Formula; Symmetry; System; Theory; Remark; Result
baddeleyite-type hafnia; -; indium–hydrogen complex (In_Hf–H_i), global-minimum configuration found for each charge state; DD-r²SCAN; "the pair may not be bound; not checked against measurements"; "trace of the relaxation volume tensor for q = -2, E_F at the VBM 9.7 Å^3; Ω_rel for q = -2 with E_F at the conduction-band minimum 7.2 Å^3; gradient of formation energy against tensile biaxial strain, (001) plane, charge -2, p-type limit (E_F at VBM) -163 meV/%; first derivative of the defect formation energy with respect to tensile strain, [100] uniaxial stress, q = -2, Fermi level pinned at the top of the valence band -172 meV/%"
cubic indium(III) oxide; -; magnesium–tin complex (MgIn–SnIn), global-minimum configuration found for each charge state; r²SCAN; not checked against measurements; "defect relaxation volume for q = 0 -6.7 Å^3; min. slope of formation energy vs. (001) biaxial tensile strain across orientational variants of the defect, charge 0 71 meV/%; largest (most positive or least negative) strain derivative of the formation energy among defect orientations, (001) biaxial tension, q = 0 71 meV/%; rate of change of the formation energy with uniaxial-stress tensile strain along [110], q = 0, lowest value over orientations 10 meV/%; strain derivative of the defect formation energy for uniaxial stress along [110] (tensile strain positive), charge state 0, maximum over defect orientations 38 meV/%"
silicon-I; -; gold–tellurium complex (AuSi–TeSi), global-minimum configuration found for each charge state; r²SCAN; the spin is unsure; "trace of the relaxation volume tensor for q = +1, E_F at the VBM 16.3 Å^3; Ω_rel for q = +1 with E_F at the conduction-band minimum 13.5 Å^3; minimum dE_f/dε over defect orientations for biaxial tensile strain in the (001) plane, q = +1, E_F at the VBM -213 meV/%; largest (most positive) strain derivative of the formation energy among defect orientations, (001) biaxial tension, charge state +1, Fermi level at the valence band maximum -81 meV/%; lowest slope of formation energy vs. tensile strain among defect orientations, uniaxial stress along [110], charge +1, Fermi level at the valence band maximum -134 meV/%; maximum strain derivative of the defect formation energy over orientations, uniaxial tension along [110], charge state +1, Fermi level at the VBM 14 meV/%"
α-quartz SiO2; P3221; Mg on Si's site next to N on O's site, in its lowest form at each charge; DD-r²SCAN; not checked against measurements; "trace of the relaxation volume tensor for q = +2, E_F at the VBM 5.4 Å^3; Ω_rel for q = +2 with E_F at the conduction-band minimum 46.7 Å^3"
4H-SiC; P63mc; Al on Si's site next to Al on Si's site, in its lowest form at each charge; HSE; not checked against measurements; "trace of the relaxation volume tensor for q = -1, E_F at the VBM 7.4 Å^3; Ω_rel for q = -1 with E_F at the conduction-band minimum 7.0 Å^3; gradient of formation energy against tensile biaxial strain, (001) plane, charge -1, p-type limit (E_F at VBM) -120 meV/%; lowest slope of formation energy vs. tensile strain among defect orientations, uniaxial stress along [100], charge -1, Fermi level at the valence band maximum -81 meV/%; maximum strain derivative of the defect formation energy over orientations, uniaxial tension along [100], charge state -1, Fermi level at the VBM 20 meV/%"
wurtzite zinc(II) oxide; P63mc; gallium–nitrogen complex (GaZn–NO), global-minimum configuration found for each charge state; HSEsol; not checked against measurements; "trace of the relaxation volume tensor for q = +1, E_F at the VBM 2.0 Å^3; Ω_rel for q = +1 with E_F at the conduction-band minimum 4.3 Å^3; gradient of formation energy against tensile biaxial strain, (001) plane, charge +1, p-type limit (E_F at VBM) -74 meV/%; lowest slope of formation energy vs. tensile strain among defect orientations, uniaxial stress along [100], charge +1, Fermi level at the valence band maximum -22 meV/%; maximum strain derivative of the defect formation energy over orientations, uniaxial tension along [100], charge state +1, Fermi level at the VBM -19 meV/%"
cubic boron arsenide; F-43m; interstitial potassium atom (K_i), at the lowest point of the migration energy curve; GGA-PBEsol; not checked against measurements; "trace of the relaxation volume tensor for q = +1, E_F at the VBM 30.0 Å^3; Ω_rel for q = +1 with E_F at the conduction-band minimum 28.9 Å^3"
hexagonal gallium(III) nitride; -; cadmium–manganese complex (CdGa–MnGa), global-minimum configuration found for each charge state; DD-r²SCAN; not checked against measurements; "trace of the relaxation volume tensor for q = -1, E_F at the VBM 9.9 Å^3; Ω_rel for q = -1 with E_F at the conduction-band minimum 3.9 Å^3; gradient of formation energy against tensile biaxial strain, (001) plane, charge -1, p-type limit (E_F at VBM) -206 meV/%; lowest slope of formation energy vs. tensile strain among defect orientations, uniaxial stress along [100], charge -1, Fermi level at the valence band maximum -85 meV/%; maximum strain derivative of the defect formation energy over orientations, uniaxial tension along [100], charge state -1, Fermi level at the VBM -61 meV/%"
zinc blende ZnSe; -; germanium substituting for zinc (GeZn), global-minimum configuration found for each charge state; DD-r²SCAN; not checked against measurements; "defect relaxation volume for q = 0 15.7 Å^3; formation energy sensitivity to equibiaxial tensile strain in the (001) plane for the defect with charge 0, ∂E_form/∂ε -54 meV/%; dE_f/dε (uniaxial stress ∥ [110], tensile ε > 0, q = 0) -27 meV/%"
theta-aluminum oxide; -; hafnium–nitrogen complex (HfAl–NO), global-minimum configuration found for each charge state; r²SCAN; not checked against measurements; "trace of the relaxation volume tensor for q = -1, E_F at the VBM 14.4 Å^3; Ω_rel for q = -1 with E_F at the conduction-band minimum 7.2 Å^3"
beta-silicon nitride; -; magnesium–phosphorus complex (MgSi–PSi), global-minimum configuration found for each charge state; r²SCAN; not checked against measurements; defect relaxation volume for q = 0 6.4 Å^3
HfZrO4; Pc; Sr on Hf's site next to interstitial H, an ordered alloy, in its lowest form at each charge; HSE; not checked against measurements; "trace of the relaxation volume tensor for q = -1, E_F at the VBM 14.9 Å^3; Ω_rel for q = -1 with E_F at the conduction-band minimum 13.1 Å^3; gradient of formation energy against tensile biaxial strain, (001) plane, charge -1, p-type limit (E_F at VBM) -258 meV/%; first derivative of the defect formation energy with respect to tensile strain, [100] uniaxial stress, q = -1, Fermi level pinned at the top of the valence band -57 meV/%"
rutile stannic oxide; P42/mnm; indium–indium complex (InSn–InSn), global-minimum configuration found for each charge state; DD-r²SCAN; not checked against measurements; "trace of the relaxation volume tensor for q = -1, E_F at the VBM 9.7 Å^3; Ω_rel for q = -1 with E_F at the conduction-band minimum 1.1 Å^3"
A-lanthana; -; fluorine–hafnium complex (FO–HfLa), global-minimum configuration found for each charge state; r²SCAN; not checked against measurements; "trace of the relaxation volume tensor for q = +2, E_F at the VBM -5.8 Å^3; Ω_rel for q = +2 with E_F at the conduction-band minimum -5.2 Å^3; gradient of formation energy against tensile biaxial strain, (001) plane, charge +2, p-type limit (E_F at VBM) 124 meV/%; lowest slope of formation energy vs. tensile strain among defect orientations, uniaxial stress along [100], charge +2, Fermi level at the valence band maximum 6 meV/%; maximum strain derivative of the defect formation energy over orientations, uniaxial tension along [100], charge state +2, Fermi level at the VBM 60 meV/%"
zinc-blende InP; F-43m; Ag on In's site, in its lowest form at each charge; r²SCAN; -; "trace of the relaxation volume tensor for q = -2, E_F at the VBM -4.5 Å^3; Ω_rel for q = -2 with E_F at the conduction-band minimum -31.9 Å^3; gradient of formation energy against tensile biaxial strain, (001) plane, charge -2, p-type limit (E_F at VBM) 17 meV/%; first derivative of the defect formation energy with respect to tensile strain, [110] uniaxial stress, q = -2, Fermi level pinned at the top of the valence band 9 meV/%"
NbC; Fm-3m; interstitial N, another low site, N takes a site of C and pushes that atom out, N next to 6 Nb and 1 C, host C displaced off the lattice sites, 0.21 Å from the nearest ideal C site; r²SCAN; rough, from a coarse k-mesh; trace of the relaxation volume tensor 8.0 Å^3
cubic carbon (C); Fd-3m; aluminum–carbon complex (Al_C–C_i), global-minimum configuration found for each charge state; DD-r²SCAN; the spin is unsure; "trace of the relaxation volume tensor for q = -1, E_F at the VBM 20.6 Å^3; Ω_rel for q = -1 with E_F at the conduction-band minimum 19.7 Å^3; minimum dE_f/dε over defect orientations for biaxial tensile strain in the (001) plane, q = -1, E_F at the VBM -1274 meV/%; largest (most positive) strain derivative of the formation energy among defect orientations, (001) biaxial tension, charge state -1, Fermi level at the valence band maximum -685 meV/%; lowest slope of formation energy vs. tensile strain among defect orientations, uniaxial stress along [110], charge -1, Fermi level at the valence band maximum -697 meV/%; maximum strain derivative of the defect formation energy over orientations, uniaxial tension along [110], charge state -1, Fermi level at the VBM -318 meV/%"
cubic yttria; -; vanadium substituting for yttrium, global-minimum configuration found for each charge state; r²SCAN; not checked against measurements; "trace of the relaxation volume tensor for q = -1, E_F at the VBM -5.4 Å^3; Ω_rel for q = -1 with E_F at the conduction-band minimum -9.8 Å^3"
hexagonal niobium diboride (NbB2); P6/mmm; interstitial chlorine atom (Cl_i), a further low-energy defect structure, 2 B adjacent to the Cl atom, which lies 1.11 Å from the closest ideal B site; r²SCAN; "the real crystal is probably full of vacancies, unlike this ideal one; rough, from a coarse k-mesh"; trace of the relaxation volume tensor 25.6 Å^3
monoclinic gallium(III) oxide; -; indium–oxygen complex (In_Ga–O_i), global-minimum configuration found for each charge state; DD-r²SCAN; not checked against measurements; "trace of the relaxation volume tensor for q = -2, E_F at the VBM 14.5 Å^3; Ω_rel for q = -2 with E_F at the conduction-band minimum 0.1 Å^3; gradient of formation energy against tensile biaxial strain, (001) plane, charge -2, p-type limit (E_F at VBM) -223 meV/%; first derivative of the defect formation energy with respect to tensile strain, [100] uniaxial stress, q = -2, Fermi level pinned at the top of the valence band 58 meV/%"
orthorhombic rhodium silicide (RhSi); Pnma; V_Si–He complex, He in 4-fold Rh coordination; r²SCAN; rough, from a coarse k-mesh; trace of the relaxation volume tensor 0.0 Å^3
rutile GeO2; P42/mnm; Ga on Ge's site next to Sb on Ge's site, in its lowest form at each charge; r²SCAN; not checked against measurements; "defect relaxation volume for q = 0 9.0 Å^3; formation energy sensitivity to equibiaxial tensile strain in the (001) plane for the defect with charge 0, ∂E_form/∂ε -142 meV/%; dE_f/dε (uniaxial stress ∥ [100], tensile ε > 0, q = 0) -38 meV/%"
hexagonal zirconium diboride (ZrB2); P6/mmm; V_Zr–C complex, 3-fold B-coordinated C, matrix B moved away from the lattice positions; r²SCAN; rough, from a coarse k-mesh; trace of the relaxation volume tensor -6.3 Å^3
wurtzite aluminum nitride; -; scandium–nitrogen complex (Sc_Al–N_i), global-minimum configuration found for each charge state; r²SCAN; not checked against measurements; "defect relaxation volume for q = 0 16.2 Å^3; formation energy sensitivity to equibiaxial tensile strain in the (001) plane for the defect with charge 0, ∂E_form/∂ε -427 meV/%; rate of change of the formation energy with uniaxial-stress tensile strain along [100], q = 0, lowest value over orientations -193 meV/%; strain derivative of the defect formation energy for uniaxial stress along [100] (tensile strain positive), charge state 0, maximum over defect orientations -132 meV/%"